{"formula": "MgFe2Al9", "sg": "P6/mmm", "xc": "DFT-r2SCAN", "field gradient Vzz (Mg) [×10²¹ V/m²]": 0.11, "field gradient's asymmetry (Mg)": 0.02, "quadrupole coupling size (Mg) [MHz]": 0.515, "highest NQR line (Mg) [MHz]": 0.155, "field gradient Vzz (Fe) [×10²¹ V/m²]": 4.19, "field gradient's asymmetry (Fe)": 0.06}
{"formula": "Ba2Ir2Al3", "sg": "C2/m", "xc": "DFT-r2SCAN", "field gradient Vzz (Ba) [×10²¹ V/m²]": -21.7, "field gradient's asymmetry (Ba)": 0.44, "quadrupole coupling size (Ba) [MHz]": 124, "highest NQR line (Ba) [MHz]": 63.9}
{"formula": "LiCm2RuO6", "sg": "P2_1/c", "xc": "DFT-r2SCAN", "field gradient Vzz (Li) [×10²¹ V/m²]": -0.097, "field gradient's asymmetry (Li)": 0.56, "quadrupole coupling size (Li) [MHz]": 0.094, "highest NQR line (Li) [MHz]": 0.049, "field gradient Vzz (Ru) [×10²¹ V/m²]": 1.57, "field gradient's asymmetry (Ru)": 0.45}
{"formula": "Pb(VO)2(PO4)2", "sg": "P2_1/c", "xc": "r2SCAN+U", "field gradient Vzz (Pb) [×10²¹ V/m²]": -9.08, "field gradient's asymmetry (Pb)": 0.93}
{"formula": "InTaOBr2Cl2", "sg": "C2", "xc": "r2SCAN+rVV10", "field gradient Vzz (Br) [×10²¹ V/m²]": 17.2, "field gradient's asymmetry (Br)": 0.59, "quadrupole coupling size (Br) [MHz]": 129, "highest NQR line (Br) [MHz]": 68.0, "field gradient Vzz (Cl) [×10²¹ V/m²]": 7.16, "field gradient's asymmetry (Cl)": 0.68}
{"formula": "KNaZrSe3", "sg": "C2/c", "xc": "r2SCAN+rVV10", "field gradient Vzz (K) [×10²¹ V/m²]": -0.80, "field gradient's asymmetry (K)": 0.90, "quadrupole coupling size (K) [MHz]": 1.16, "highest NQR line (K) [MHz]": 0.657, "field gradient Vzz (Na) [×10²¹ V/m²]": -0.45, "field gradient's asymmetry (Na)": 0.39}
{"formula": "α-Nb3Br8", "xc": "r2SCAN+rVV10", "field gradient Vzz (Nb) [×10²¹ V/m²]": -2.90, "field gradient's asymmetry (Nb)": 0.93, "quadrupole coupling size (Nb) [MHz]": 22.4, "highest NQR line (Nb) [MHz]": 3.46}
{"formula": "Rb4KCd3F12", "sg": "Im-3m", "xc": "DFT-r2SCAN", "field gradient Vzz (Rb) [×10²¹ V/m²]": 0.61, "field gradient's asymmetry (Rb)": 0.00, "quadrupole coupling size (Rb) [MHz]": 1.98, "highest NQR line (Rb) [MHz]": 0.990, "field gradient Vzz (K) [×10²¹ V/m²]": 0.00, "field gradient Vzz (Cd) [×10²¹ V/m²]": -7.27}
{"formula": "SrAg2Ge2", "sg": "I4/mmm", "xc": "DFT-r2SCAN", "field gradient Vzz (Sr) [×10²¹ V/m²]": 1.62, "field gradient's asymmetry (Sr)": 0.00, "quadrupole coupling size (Sr) [MHz]": 11.9, "highest NQR line (Sr) [MHz]": 1.99, "field gradient Vzz (Ag) [×10²¹ V/m²]": -0.68, "field gradient's asymmetry (Ag)": 0.00}
{"formula": "Cs4CaMg3F12", "sg": "R-3m", "xc": "DFT-r2SCAN", "field gradient Vzz (Ca) [×10²¹ V/m²]": 1.13, "field gradient's asymmetry (Ca)": 0.00, "quadrupole coupling size (Ca) [MHz]": 1.11, "highest NQR line (Ca) [MHz]": 0.238}
{"formula": "Ba2ZnS2F2", "sg": "P-4m2", "xc": "DFT-r2SCAN", "field gradient Vzz (Ba) [×10²¹ V/m²]": 2.97, "field gradient's asymmetry (Ba)": 0.45, "quadrupole coupling size (Ba) [MHz]": 17.0, "highest NQR line (Ba) [MHz]": 8.76, "field gradient Vzz (Zn) [×10²¹ V/m²]": 2.62, "field gradient's asymmetry (Zn)": 0.00}
{"formula": "Sr2MgAu3Sn4", "sg": "P-4m2", "xc": "DFT-r2SCAN", "field gradient Vzz (Sr) [×10²¹ V/m²]": 3.21, "field gradient's asymmetry (Sr)": 0.20, "quadrupole coupling size (Sr) [MHz]": 23.7, "highest NQR line (Sr) [MHz]": 3.94, "field gradient Vzz (Mg) [×10²¹ V/m²]": -0.94, "field gradient's asymmetry (Mg)": 0.00}